First-principles data

| crystal | case | method | remark | log10 of the forward rate constant in s⁻¹ (200 °C) | log10 of the forward rate constant in s⁻¹ (300 °C) | log10 of the forward rate constant in s⁻¹ (400 °C) |
|---|---|---|---|---|---|---|
| reaction Ir(cod)(Cp)* → Ir(Cp)* + cod* on Ir(111) precovered with 7.4 O per nm² | 1.61 nm² cell, cod: 1,5-cyclooctadiene | harmonic transition-state theory on RPBE//rev-vdW-DF2 | DFT didn't follow the whole path; may be too fast, as any rise to the separated fragments isn't counted; the reactant is unbound in this method, so this means little | -0.5 | 2.0 | 3.8 |